Simulation summary

| formula | symmetry | system | theory | result |
|---|---|---|---|---|
| rhombohedral Fe8Si | R-3 | (01-12) surface plane | DFT (r2SCAN) | work function 4.11 eV |
| orthorhombic LiNiOF | Pmmn | - | r2SCAN+U | heat of formation -2.10 eV atom⁻¹ |
| monoclinic Sr2ZnSiS5 | P21/c | - | DFT (r2SCAN) | heat of formation -1.59 eV atom⁻¹ |
| monoclinic Ga2Ge3Bi5 | Pm | - | r2SCAN+rVV10 | heat of formation 0.04 eV atom⁻¹ |
| rhombohedral Sr3La2As4 | R3 | - | DFT (r2SCAN) | heat of formation -1.50 eV atom⁻¹ |
| monoclinic Co2O(PO4) | C2/c | - | r2SCAN+U | volume 10.8 Å^3/atom |
| orthorhombic Cr2FeP3 | Pnma | - | DFT (r2SCAN) | volume 12.6 Å^3/atom |
| tetragonal BaLaV4As4 | P4/mmm | - | DFT (r2SCAN) | largest site-resolved magnetic moment 1.46 Bohr magnetons; μ0M 0.00 T; magnitude of the spin polarisation P at the Fermi energy 0.00 %; E(lowest non-FM order) − E(FM) -92 meV per magnetic atom |